First-principles data

Crystal & Symmetry & System & Theory & Ionization potential [eV] \\
\hline
ZnSn$_3$O$_4$ & #225 & (111) surface & r²SCAN & 4.5 \\
MnGeN$_2$ & #122 & (101) surface & r²SCAN & 5.4 \\
cubic RuSe$_2$ & - & (100) surface & r²SCAN & 5.2 \\
Zn(OH)$_2$·H$_2$O & #159 & (10$\bar{1}$0) surface & r²SCAN & 6.7 \\
TlBaLaSi$_3$O$_9$ & #2 & (010) surface & r²SCAN & 5.5 \\
ScSiTe3 & R-3 & (0001) surface & r²SCAN+rVV10 & 5.7 \\
SiC$_2$ & #96 & (101) surface & r²SCAN & 4.9 \\
K2NiF4-type Sr$_2$TiO$_4$ & - & (001) surface & r²SCAN & 4.2 \\
RuAsSe & #2 & (100) surface & r²SCAN+rVV10 & 5.3 \\
AlP & #45 & (100) surface & r²SCAN & 6.0 \\
BaSbO$_3$ & #148 & (0001) surface & r²SCAN & 3.7 \\
KSnAsTe & #127 & (110) surface & r²SCAN+rVV10 & 3.1 \\